Computed values

a-SiO₂ (4.1 OH/nm²), reaction O-H* + Ru(EtCp)2 → O-Ru(EtCp)* + EtCpH (Ru(EtCp)2 = bis(ethylcyclopentadienyl)ruthenium) at a full inhibitor layer of (dimethylamino)trimethylsilane (bound by SiMe3(NMe2) + H* → SiC3H9* + C2H7N; 2.8 per nm²), less one molecule per cell,, supercell area of 1.45 nm² by optB88-vdW//r²SCAN+rVV10 (remark: not checked against measurements; one patch of a glass that a learned potential made; the slab has a lower form) => transition-state energy (relative to the separated reactants) 1.37 eV, activation barrier (from the adsorbed state) 2.40 eV, reaction energy (from the separated reactants to the adsorbed products) 0.29 eV, reaction energy (from the separated reactants to the separated products) 1.74 eV
a-TiO₂ (4.1 OH/nm²), reaction [C5H6N]* + Ru(tmm)(CO)3 → [C5H6N]Ru(tmm)(CO)2* + CO (Ru(tmm)(CO)3 = tricarbonyl(trimethylenemethane)ruthenium) at a full inhibitor layer of pyridine (bound by pyridine + H* → C5H6N*; 1.4 per nm²), less one molecule per cell,, supercell area of 1.46 nm² by ωB97M-V//r²SCAN+rVV10 (remark: not checked against measurements; an unconfirmed saddle; one patch of a glass that a learned potential made) => transition-state energy (relative to the separated reactants) 1.16 eV, activation barrier (from the adsorbed state) 1.85 eV
clean (0001) surface of cobalt, reaction HfCl4 → HfCl3* + Cl* at a full inhibitor layer of acetic acid (bound by AcOH → C2H3O2* + ½ H2; 6.8 per nm²), supercell area of 1.47 nm² by r²SCAN+rVV10 (remark: not checked against measurements; from a constrained structure, not a true saddle; the inhibitors move aside, over an unknown barrier; the top may be a constrained point on the way into the layer) => transition-state energy (relative to the separated reactants) 0.09 eV, shift of the transition-state energy by the inhibitor (inhibited less uninhibited surface, each at its best site) 2.16 eV
amorphous GeS2, reaction Ge-S + H2O → Ge-OH + H-S of one molecule with one Ge-S bond, at one 2.14 Å bond picked for a low transition state and for a low product, with the attacked Ge bonded to 3 S, and the leaving S to 2 Ge at an angle of 100° to the bond by r²SCAN+rVV10 (remark: barely checked against measurements; a learned potential made the glass; probably about 0.2 eV too low, to judge by coupled cluster on molecules; the attacked bond doesn't fully break) => transition-state energy (relative to the free gas and the empty glass) -0.19 eV, activation barrier (from the molecule's lowest state beside the bond) 1.25 eV
glassy Si₂N₂O, reaction Si-N + H2O → Si-OH + H-N of one molecule with one Si-N bond, lowest value found among bonds of this type by PBE0-D3(BJ) on r²SCAN+rVV10 geometries (remark: barely checked against measurements; a learned potential made the glass; probably about 0.2 eV too low, to judge by coupled cluster on molecules) => transition-state energy (relative to the free gas and the empty glass) -0.03 eV
TiN(100) (clean surface), reaction MoOCl4 → MoOCl3* + Cl* at a full inhibitor layer of acetylacetone (enol) (bound by Hacac → C5H7O2* + ½ H2; 3.4 per nm²), less one molecule per cell,, supercell area of 1.78 nm² by optB88-vdW//r²SCAN+rVV10 (remark: not checked against measurements; from a constrained structure, not a true saddle; its electronic state is in doubt) => transition-state energy (relative to the separated reactants) -2.77 eV, shift of the transition-state energy by the inhibitor (inhibited less uninhibited surface, each at its best site) 1.99 eV
amorphous Si₃N₄ with surface densities of 4.3 NH₂ and 4.3 NH per nm², reaction Ru(tmm)(CO)3 → Ru(tmm)(CO)2* + CO (Ru(tmm)(CO)3 = tricarbonyl(trimethylenemethane)ruthenium) at a full inhibitor layer of pivalic acid (bound by tBuCOOH + NH2* → C5H9O2* + NH3; 3.4 per nm²), less one molecule per cell,, supercell area of 1.16 nm² by rev-vdW-DF2//r²SCAN+rVV10 (remark: not checked against measurements; an unconfirmed saddle; its edge-sharing tetrahedra may be unusually reactive; one patch of a glass that a learned potential made; the slab has a lower form) => transition-state energy (relative to the separated reactants) 2.27 eV, activation barrier (from the adsorbed state) 2.91 eV, shift of the transition-state energy by the inhibitor (inhibited less uninhibited surface, each at its best site) 1.29 eV
hydroxylated monoclinic ZrO₂(-111) with 4.5 bridging OH nm⁻², reaction O-[C3H9Si]* + Ru(EtCp)2 → O-Ru(EtCp)* + [C3H9Si]EtCp (Ru(EtCp)2 = bis(ethylcyclopentadienyl)ruthenium) at a full inhibitor layer of (dimethylamino)trimethylsilane (bound by SiMe3(NMe2) + H* → SiC3H9* + C2H7N; 3.0 per nm²), less one molecule per cell,, supercell area of 1.33 nm² by rev-vdW-DF2//r²SCAN+rVV10 (remark: not checked against measurements; from a constrained structure, not a true saddle) => transition-state energy (relative to the separated reactants) 4.14 eV, activation barrier (from the adsorbed state) 4.94 eV
amorphous SiOCN with 11 at.% H (Si₄₀O₄₀N₁₈C₁₀H₁₄ model), reaction Si-N + HF → Si-F + H-N of one molecule with one Si-N bond, on average for 2 bonds taken as representative by r²SCAN on r²SCAN+rVV10 geometries (remark: barely checked against measurements; the glass is a bond-switching model; probably about 0.2 eV too low, to judge by coupled cluster on molecules; the molecule may have easier ways to react; at some sites the attacked bond doesn't fully break) => transition-state energy (relative to the free gas and the empty glass) 1.29 eV, activation barrier (from the molecule's lowest state beside the bond) 1.52 eV
Cu₂O(100) with 5.6 bridging OH/nm² (model of native copper oxide), reaction Hf(NMe2)4 → Hf(NMe2)3* + NMe2* (Hf(NMe2)4 = tetrakis(dimethylamido)hafnium) at a full inhibitor layer of ethanol (bound by EtOH + OH* → C2H5O* + H2O; 5.6 per nm²), supercell area of 1.43 nm² by HSE06-D3(BJ)//r²SCAN+rVV10 (remark: not checked against measurements; a surface atom is drawn up, over an unknown barrier; from a constrained structure, not a true saddle) => transition-state energy (relative to the separated reactants) 4.06 eV, activation barrier (from the adsorbed state) 4.70 eV
clean (110) surface of molybdenum, reaction [C4H9O3P]H* + MoOCl4 → [C4H9O3P]MoOCl3* + HCl at a full inhibitor layer of butylphosphonic acid (bound by BuPO3H2 → PC4H10O3* + ½ H2; 5.9 per nm²), less one molecule per cell,, supercell area of 1.54 nm² by r²SCAN+rVV10 (remark: not checked against measurements; from a constrained structure, not a true saddle; its electronic state is in doubt; the reference layer relaxed to a lower form) => transition-state energy (relative to the separated reactants) 0.69 eV
BSG (Si₃₀B₈O₇₂, B:Si = 4:15), reaction B-O + NH3 → B-NH2 + H-O of one molecule with one B-O bond, for one 1.37 Å B–O bond selected for low product energy, attacked B coordinated by 3 O, leaving O by 2 B, B–O–B angle 130° by r²SCAN+rVV10 (remark: barely checked against measurements; the glass is a bond-switching model; probably about 0.2 eV too low, to judge by coupled cluster on molecules) => transition-state energy (relative to the free gas and the empty glass) 0.36 eV, activation barrier (from the molecule's lowest state beside the bond) 1.39 eV